Computed values

According to DFT-HSE06, titanium-site lead (Pb_Ti) in Ti₃AlC (space group R3̄m) (1 of 21 replaced) has an energy of substitution of 5.20 eV. At the vdW-DF2 level, copper-site cobalt (Co_Cu) in Ag₂CuSnSe₄ (space group I4̄) (1 of 4 replaced) (remark: doubtful: it includes the strain energy of another functional's geometry) shows an energy of substitution of -0.15 eV. At the AM05 level, antimony-site germanium (Ge_Sb) in ScSbO₄ (space group I4₁md) (1 of 4 replaced) (remark: doubtful: it includes the strain energy of another functional's geometry) shows an energy of substitution of 1.60 eV. At the OFR2 level, zirconium-site niobium (Nb_Zr) (4-fold site) in Zr₅Ni₄Al (space group P4/m) (1 of 15 replaced) (remark: doubtful: it includes the strain energy of another functional's geometry) shows an energy of substitution of 0.67 eV. According to DFT-HSE06, Mn substituting for Cu in GdAgCu4 (space group F-43m) (1 in 16) has an energy of substitution of 0.27 eV. At the SevenNet-0 (machine-learned potential) level, oxygen-site sulfur (S_O) (site 1 of 3) in LiBa₅Nb₄O₁₅ (space group R3̄m) (1 of 15 replaced) shows an energy of substitution of 3.02 eV. At the optB88-vdW level, K substituting for Ti in tetragonal SrTiO3 (space group I4/mcm) (1 in 8) (remark: doubtful: it includes the strain energy of another functional's geometry) shows an energy of substitution of 13.12 eV. At the DFT-r2SCAN level, calcium-site erbium (Er_Ca) in alpha-calcium difluoride (1 of 8 replaced) (remark: doubtful: it includes the strain energy of another functional's geometry) shows an energy of substitution of 1.39 eV.